DFT results

Within optB88-vdW, W2Se3Te [P3m1] (-1.5% biaxial strain in the (0001) plane) is found to have an E_strain of 6.524 meV per atom and a mean biaxial stress (tension positive) of -3.125 GPa.

Within DFT (r2SCAN), Re3Si4 [I4/mmm] (at 8 GPa) is found to have a change in cell volume of -2.713 %.

CdSO4 (anhydrous cadmium sulfate) [Cmcm, no. 63] was studied in r²SCAN+D4 (remark: doubtful: it includes the strain energy of another functional's geometry), where its enthalpy of formation equals -1.59 eV per atom. Measurements on CdSO4 (Pmn21) find a formation enthalpy of -935 kJ/mol, or -1.615 eV/atom (298 K).

Mg3BN3 (magnesium boronitride) [P4/mmm, no. 123] was studied in optB88-vdW, where its Voigt–Reuss–Hill shear modulus equals 55.28 GPa, its VRH-averaged elastic modulus E equals 142.2 GPa, its elastic modulus C11 equals 271.1 GPa, its elastic modulus C12 equals 9.04 GPa and its elastic modulus C13 equals 44.38 GPa.